Computed values

DFT-HSE06 gives a regular arsenic-arsenic bond near the interface of Al<sub>2</sub>O<sub>3</sub> with the arsenic-terminated (001) face of In<sub>0.5</sub>Ga<sub>0.5</sub>As (1.2 Å into the In0.5Ga0.5As from interface 2, the lower As-terminated (001) face of In0.5Ga0.5As against Al2O3, at a site bonded to 1 Al + 1 As + 1 Ga + 1 In) (remark: one site in one model) a shortest distance across the site, As-As (charge state 0) of 2.47 Å.